formula; space group; system; functional; remark; result; measured
Pd₂Zn₃; P3̄m1; -; rMS-RPBEl; -; heat of formation -0.3 eV/atom; -
SrCoSi; P4/nmm; -; BEEF-vdW; -; volume per atom 23 Å^3/atom; -
SrPt₃P; I4mm; lattice parameters set to CaPt₃P values; rev-vdW-DF2; -; computed electronic band gap 0.0 eV; unstrained SrPt3P (P4/nmm): band gap 0 eV (a metal, no gap)
NbAg4; I4/m; -; WC; doubtful: it includes the strain energy of another functional's geometry; heat of formation 0.3 eV/atom; -